Calculated properties

compound & space group & case & functional & remark & result \\
\hline
CuAuLu$_{2}$ & Pmc2$_{1}$ & - & LDA (VWN) & - & DOS near E$_{F}$ (about ±0.4 eV) 0.712 states/eV per atom \\
CoSe & R3m & phosphorus replacing selenium, 1/15 substitution & PBEsol & - & energy of substitution -0.40 eV \\
ScGe$_{2}$ & Cmcm & - & r2SCAN & doubtful & DOS near E$_{F}$ (about ±0.4 eV) 0.371 states/eV per atom \\
ordered Hf$_{0.5}$Ti$_{1.5}$Cu & P4mm & - & OFR2 & - & DOS near E$_{F}$ (about ±0.4 eV) 0.717 states/eV per atom \\
In$_{2}$Ca$_{4}$O & I4$_{1}$/amd & lead replacing calcium (13-fold site), 1/16 substitution & optB88-vdW & - & DOS near E$_{F}$ (about ±0.4 eV) 0.372 states/eV per atom \\
RhNb$_{8}$ & I4/mmm & - & r2SCAN & - & unit cell dimension a 9.752 angstrom; lattice constant c 3.304 angstrom; crystal density 8.942 g/cc; mean nearest-neighbour (NN) spacing 2.809 angstrom; shortest interatomic distance 2.805 angstrom \\
NbMo & Pm-3m & (110) surface, 9.0 Å film & r2SCAN & - & mean nearest-neighbour (NN) spacing 2.724 angstrom; separation of the film's two opposite outermost atomic planes 6.696 angstrom; shortest interatomic distance 2.720 angstrom \\
Co$_{3}$Ti$_{4}$ & P6$_{3}$/m & (0001) surface plane, 6.3 Å thick film & PBEsol & - & vacuum work function 4.15 eV \\